Task: estimate the r²SCAN result for the N_{O}–N_{O} center in cubic Cu₂O in Pn3̄m (minimum-energy configuration at every charge state) (remark: the supercell may bias an open shell's anisotropy; not checked against measurements).
Answer: lowest (most negative or least positive) strain derivative of the formation energy among defect orientations, (001) biaxial tension, charge state -1, Fermi level at the valence band maximum -16 meV/%, max. slope of formation energy vs. (001) biaxial tensile strain across orientational variants of the defect, q = -1, E_F = VBM 17 meV/%, lowest slope of formation energy vs. tensile strain among defect orientations, uniaxial stress along [110], charge -1, Fermi level at the valence band maximum -3 meV/% and formation energy change per unit tensile strain under [110] uniaxial stress, highest value over orientations, q = -1, E_F at the valence band maximum 3 meV/%

Q: What does HSE give for N on O's site next to S on O's site in α-quartz SiO2 in P3221 (in its lowest form at each charge) (remark: the supercell may bias an open shell's anisotropy; not checked against measurements)?
A: The strain derivative of the formation energy in charge state 0 under tensile biaxial strain in the (001) plane is -89 meV/%, the strain derivative of the defect formation energy for uniaxial stress along [100] (tensile strain positive), charge state 0, minimum over defect orientations is -56 meV/% and the dE_f/dε for uniaxial stress ∥ [100] (ε > 0 in tension, q = 0, max. over orientations) is -33 meV/%.

Task: estimate the r²SCAN result for the F_{O}–N_{O} center in tetragonal HfSiO₄ in I4₁/amd (minimum-energy configuration at every charge state) (remark: the supercell may bias an open shell's anisotropy; not checked against measurements).
Answer: strain derivative of the defect formation energy, dE_f/dε, for biaxial tension in the (001) plane, q = +1, E_F at the VBM -68 meV/%, lowest slope of formation energy vs. tensile strain among defect orientations, uniaxial stress along [100], charge +1, Fermi level at the valence band maximum -90 meV/% and formation energy change per unit tensile strain under [100] uniaxial stress, highest value over orientations, q = +1, E_F at the valence band maximum 25 meV/%

Task: estimate the r²SCAN result for Y on Zr's site next to a vacancy of O in HfZrO4 in Pc (an ordered alloy, in its lowest form at each charge) (remark: the supercell may bias an open shell's anisotropy; not checked against measurements).
Answer: strain derivative of the formation energy in charge state 0 under tensile biaxial strain in the (001) plane -39 meV/% and slope of defect formation energy vs. axial tensile strain, uniaxial stress in the [100] direction, q = 0 -7 meV/%

Task: estimate the HSE result for the F_{O}–La_{Hf} center in monoclinic HfO₂ in P2₁/c (minimum-energy configuration at every charge state) (remark: the supercell may bias an open shell's anisotropy; not checked against measurements).
Answer: strain derivative of the defect formation energy, dE_f/dε, for biaxial tension in the (001) plane, q = +1, E_F at the VBM -188 meV/% and strain derivative of the defect formation energy under uniaxial tension along [100], charge state +1, Fermi level at the VBM -20 meV/%

Q: What does HSE give for La on Zr's site next to Nb on Zr's site in monoclinic ZrO2 in P21/c (in its lowest form at each charge) (remark: the supercell may bias an open shell's anisotropy; not checked against measurements)?
A: The strain derivative of the defect formation energy, dE_f/dε, for biaxial tension in the (001) plane, q = -1, E_F at the VBM is -240 meV/% and the strain derivative of the defect formation energy under uniaxial tension along [100], charge state -1, Fermi level at the VBM is -99 meV/%.

Q: What does r²SCAN give for the point defect Ti_{Al} in rhombohedral AlLaO₃ in R3̄c (minimum-energy configuration at every charge state) (remark: rough, as the host's stress is far from linear; the supercell may bias an open shell's anisotropy; not checked against measurements)?
A: The strain derivative of the formation energy in charge state 0 under tensile biaxial strain in the (001) plane is -225 meV/%, the strain derivative of the defect formation energy for uniaxial stress along [100] (tensile strain positive), charge state 0, minimum over defect orientations is -55 meV/% and the dE_f/dε for uniaxial stress ∥ [100] (ε > 0 in tension, q = 0, max. over orientations) is -46 meV/%.

Task: estimate the HSE result for the C_{O}–Sn_{In} center in cubic In₂O₃ (minimum-energy configuration at every charge state) (remark: the pair may not be bound; the supercell may bias an open shell's anisotropy; not checked against measurements).
Answer: lowest (most negative or least positive) strain derivative of the formation energy among defect orientations, (001) biaxial tension, charge state +2, Fermi level at the valence band maximum -133 meV/%, max. slope of formation energy vs. (001) biaxial tensile strain across orientational variants of the defect, q = +2, E_F = VBM 56 meV/%, lowest slope of formation energy vs. tensile strain among defect orientations, uniaxial stress along [110], charge +2, Fermi level at the valence band maximum -93 meV/% and formation energy change per unit tensile strain under [110] uniaxial stress, highest value over orientations, q = +2, E_F at the valence band maximum 71 meV/%

Q: What does DD-r²SCAN give for the Ca_{Al}–Hf_{Al} center in sapphire (Al₂O₃) (minimum-energy configuration at every charge state) (remark: the supercell may bias an open shell's anisotropy; not checked against measurements)?
A: The strain derivative of the defect formation energy, dE_f/dε, for biaxial tension in the (001) plane, q = +1, E_F at the VBM is -610 meV/%, the lowest slope of formation energy vs. tensile strain among defect orientations, uniaxial stress along [100], charge +1, Fermi level at the valence band maximum is -248 meV/% and the formation energy change per unit tensile strain under [100] uniaxial stress, highest value over orientations, q = +1, E_F at the valence band maximum is -196 meV/%.

Q: What does DD-r²SCAN give for the point defect Fe_{Ge} in rutile GeO₂ in P4₂/mnm (minimum-energy configuration at every charge state) (remark: the supercell may bias an open shell's anisotropy; not checked against measurements)?
A: The strain derivative of the defect formation energy, dE_f/dε, for biaxial tension in the (001) plane, q = +1, E_F at the VBM is 2 meV/% and the strain derivative of the defect formation energy under uniaxial tension along [100], charge state +1, Fermi level at the VBM is 1 meV/%.

Q: What does HSE give for the Al_{Mg}–B_{Mg} center in MgO (minimum-energy configuration at every charge state) (remark: the supercell may bias an open shell's anisotropy; not checked against measurements)?
A: The lowest (most negative or least positive) strain derivative of the formation energy among defect orientations, (001) biaxial tension, charge state +1, Fermi level at the valence band maximum is 24 meV/%, the max. slope of formation energy vs. (001) biaxial tensile strain across orientational variants of the defect, q = +1, E_F = VBM is 43 meV/%, the lowest slope of formation energy vs. tensile strain among defect orientations, uniaxial stress along [110], charge +1, Fermi level at the valence band maximum is -32 meV/% and the formation energy change per unit tensile strain under [110] uniaxial stress, highest value over orientations, q = +1, E_F at the valence band maximum is 73 meV/%.

Q: What does r²SCAN give for the F_{O}–V_{O} center in hexagonal La₂O₃ in P3̄m1 (minimum-energy configuration at every charge state) (remark: the spin is unsure; the supercell may bias an open shell's anisotropy; not checked against measurements)?
A: The strain derivative of the defect formation energy, dE_f/dε, for biaxial tension in the (001) plane, q = -3, E_F at the VBM is -316 meV/%, the lowest slope of formation energy vs. tensile strain among defect orientations, uniaxial stress along [100], charge -3, Fermi level at the valence band maximum is -72 meV/% and the formation energy change per unit tensile strain under [100] uniaxial stress, highest value over orientations, q = -3, E_F at the valence band maximum is -45 meV/%.